crystal & space group & system & theory & remark & result \\
\hline
Pb6S2TeSe3 & Cm & - & vdW-DF-cx & doubtful: it includes the strain energy of another functional's geometry & enthalpy of formation -0.6 eV/atom \\
TiSn3S8 & P3m1 & neutral S vacancy (site 1 of 8), 48-atom cell & LDA & doubtful: the moment doesn't fit the electron count, so bands are partly filled on this k-mesh & total spin magnetic moment of the cell 1.736 Bohr magnetons; maximum site-projected spin moment 0.452 Bohr magnetons \\